Computed values

[r²SCAN] monoclinic gadolinium copper oxide (GdCu₂O₄) in C2/c: volume = 11.1 Å³ per atom
[r²SCAN] LaInTeO6 in P-31c, (10-10) surface, ending in In (out of InTeO2) over 2 O, TeO2 (out of InTeO2) and 2 O: energy of occupied surface states above the valence band maximum = 0.27 eV, offset of the empty surface band minimum below the bulk CBM = 0.54 eV, scalar surface stress ½ Tr f (positive if tensile) = 0.4 N/m
[r²SCAN] Na2OsO4 in P-62m, (10-10) surface, ending in O over O and NaOs: scalar surface stress ½ Tr f (positive if tensile) = 0.6 N/m
[HSE06] alpha-O₆P₂Zn, (010)-oriented surface, 2 O termination above Zn, from the bulk band edges: E_vac − E_CBM = 4.06 eV
[r2SCAN with HSE06 band edges] orthorhombic BaF₄GeO in Pbcm, Hᵢ: number of singly occupied orbitals in the +1 charge state = 0.00, number of singly occupied orbitals in the 0 charge state = 1, number of singly occupied orbitals in the -1 charge state = 0.00
[r²SCAN] tetragonal CaY₂Cu₃ intermetallic in P4/mmm, (103)-oriented surface, Cu termination above CaY₂Cu: scalar surface stress ½ Tr f (positive if tensile) = 0.8 N/m
[r2SCAN+rVV10] BaAgBi₁₋ₓPₓ (x = 0.267) in P6₃/mmc, random solid solution: mean Ag–Bi NN distance = 2.87 Å, mean Ag–P NN distance = 2.58 Å
[r2SCAN+rVV10] triclinic C₁₀H₄O₄Pb in P-1, (101)-oriented surface, O termination above O and C, from the bulk band edges: E_vac − E_CBM = 3.83 eV